DFT results

1. β-P4S5: HSE06 calculated smallest direct gap 3.20 eV
2. FeCuLiS2 [P21/m, no. 11]: r2SCAN calculated smallest direct gap 0.41 eV
3. GaAgCs2Br6 [P-3m1, no. 164]: HSEsol calculated smallest direct gap 2.72 eV, density 4.60 g/cm³, E_hull (compound itself excluded from the hull) 54 meV atom⁻¹
4. Lu2RbF7 [Cmmm, no. 65]: HSE06 calculated smallest direct gap 8.75 eV
5. Ba2AuSb [Fm-3m]: r2SCAN calculated smallest direct gap 1.24 eV
6. Mg3SbBr3 [Pm-3m, no. 221]: HSE06 calculated smallest direct gap 1.82 eV
7. NaKO [P4/nmm, no. 129]: HSE06 calculated smallest direct gap 3.85 eV, density 2.63 g/cm³, E_hull (compound itself excluded from the hull) 10 meV atom⁻¹
8. CaFe2O4-type La2BaO4: HSE06 calculated smallest direct gap 4.59 eV
9. GeBrCl [R-3, no. 148]: r2SCAN+rVV10 calculated smallest direct gap 3.52 eV
10. RaSrLaI7 [C2/m]: HSE06 calculated smallest direct gap 3.41 eV
11. orthorhombic perovskite InBiO3 [Pna21, no. 33]: HSE06 calculated smallest direct gap 4.29 eV
12. MoLiKO4 [P63, no. 173]: HSE06 calculated smallest direct gap 6.06 eV